* V5ReRu4 (space group P4/mmm, #123): optPBE-vdW average DOS within approximately ±0.2 eV of the Fermi level 1.532 states/eV per atom
* TaRuCoGa (space group F-43m, #216), -1% equibiaxial strain in (111): HSE06 average DOS within approximately ±0.2 eV of the Fermi level 0.241 states/eV per atom, spin polarization around the Fermi energy 99.79 %, largest atomic spin magnetic moment 1.469 μB
* Mo2GaC MAX phase, applied [1-100]–[11-20] shear of +2.25%: PBEsol average DOS within approximately ±0.2 eV of the Fermi level 0.568 states/eV per atom, strain energy E_s 2.257 meV atom⁻¹, shear stress σ_s 2.449 GPa
* Ru2Al3 (space group I4/mmm), +1.5% uniaxial strain along [100], other dimensions held: HSE06 average DOS within approximately ±0.2 eV of the Fermi level 0.187 states/eV per atom
* Rh2Pt7 (space group Fmmm, #69): HISS average DOS within approximately ±0.2 eV of the Fermi level 1.041 states/eV per atom
* PdTl6 (space group P4/mmm, #123): HSE12s+SOC average DOS within approximately ±0.2 eV of the Fermi level 0.385 states/eV per atom
* Ca4Ni4Pb (space group C2/m): LDA average DOS within approximately ±0.2 eV of the Fermi level 0.665 states/eV per atom
* Hg4SeS3 (space group Cmmm, #65): PBEsol average DOS within approximately ±0.2 eV of the Fermi level 0.458 states/eV per atom
* A15 Cr3Ir, +3% equibiaxial strain in (001): PBEsol average DOS within approximately ±0.2 eV of the Fermi level 1.563 states/eV per atom, strain energy E_s 33.30 meV atom⁻¹, average in-plane stress (tensile positive) 14.40 GPa
* TiFe2Al (space group P4/mmm, #123): HSE06 average DOS within approximately ±0.2 eV of the Fermi level 0.357 states/eV per atom, largest atomic spin magnetic moment 0.057 μB
* LaOs2Ge2 (space group I4/mmm, #139), with the lattice vectors of PuOs2Ge2: r2SCAN average DOS within approximately ±0.2 eV of the Fermi level 0.486 states/eV per atom
* Sc2Pd3Ag (space group P4mm, #99), -1% equibiaxial strain in (001): r2SCAN+rVV10 average DOS within approximately ±0.2 eV of the Fermi level 0.569 states/eV per atom
* PdNiPtSi2 (space group Pmc2_1, #26), under biaxial strain of +2.4% in the (100) plane, other dimensions fixed: HSE12s+SOC average DOS within approximately ±0.2 eV of the Fermi level 0.130 states/eV per atom
* Yb2AgAuIn4 (space group Amm2, #38): SCAN (remark: doubtful) average DOS within approximately ±0.2 eV of the Fermi level 0.308 states/eV per atom
* alpha-NbPt3, -0.5% equibiaxial strain in (100): WC average DOS within approximately ±0.2 eV of the Fermi level 0.601 states/eV per atom
* TaVGe (space group Imma, #74), ε = -2.4% along [100], all other strain components zero: r2SCAN average DOS within approximately ±0.2 eV of the Fermi level 0.642 states/eV per atom, tension-positive uniaxial stress -8.188 GPa
* Zn2GaMg (space group Pmma), +1% uniaxial strain along [001]: HSE12s+SOC average DOS within approximately ±0.2 eV of the Fermi level 0.273 states/eV per atom
* LaIn2 (space group P6/mmm, #191), with the lattice vectors of GdIn2: r2SCAN+SOC average DOS within approximately ±0.2 eV of the Fermi level 0.584 states/eV per atom
* Fr2CuCl5 (space group P4/mmm, #123), -0.75% equibiaxial strain in (001): r2SCAN average DOS within approximately ±0.2 eV of the Fermi level 0.350 states/eV per atom, spin polarization around the Fermi energy 60.26 %, strain energy E_s 0.437 meV atom⁻¹, average in-plane stress (tensile positive) -0.120 GPa
* Ag2Te3 (space group Immm, #71): PBEsol average DOS within approximately ±0.2 eV of the Fermi level 0.279 states/eV per atom
* Ti2IrRhCo2Al2 (space group P-4m2, #115): vdW-DF-cx average DOS within approximately ±0.2 eV of the Fermi level 0.573 states/eV per atom, spin polarization around the Fermi energy 28.96 %, largest atomic spin magnetic moment 0.793 μB
* Ta4B3P (space group R-3m): HSE06 average DOS within approximately ±0.2 eV of the Fermi level 0.171 states/eV per atom
* CoPt3 (space group Pm-3m), -1% biaxial strain in the (110) plane: vdW-DF-cx average DOS within approximately ±0.2 eV of the Fermi level 1.412 states/eV per atom, mean Fermi velocity ⟨v_F⟩ 3.260 10⁵ m/s, spin polarization around the Fermi energy -40.95 %, largest atomic spin magnetic moment 1.864 μB, strain energy E_s 2.952 meV atom⁻¹, average in-plane stress (tensile positive) -4.252 GPa; vs experimental value: unstrained CoPt3 (Cu3Au type, Pm-3m): ordered moment = 1.64 μB (for Co, atomically ordered)
* Ca2HfNb3Ir4 (space group C222, #21), at 6 GPa: LDA average DOS within approximately ±0.2 eV of the Fermi level 0.387 states/eV per atom